Computed values

formula  space group  system  functional  remark  adsorption energy of N by RPBE [eV]
Tb₃PSe₂(0 1 0) surface  Immm, no. 71  -  RPBE  -  0.21
α-Sr2VO4  I4/mmm  (001) surface  RPBE  -  3.15
BaLaSi₂(0 1 0) surface  Cmcm, no. 63  -  RPBE  -  -0.34
ordered Hf₀.₅Zr₀.₅C(101̄4) surface  R3̄m, no. 166  -  RPBE  -  -0.02
Mn₃GaC(1 0 0) surface  Pm3̄m, no. 221  -  RPBE  -  -0.42
α-MoSi₂(1 1 0) surface  I4/mmm, no. 139  -  RPBE  -  -0.82
Sr2Zn5Si3  P4mm  -  RPBE  +0.21 eV on another face  -0.31
Sc₂RuGa₈(1 1 3) surface  P4/mmm, no. 123  -  RPBE  -  -0.36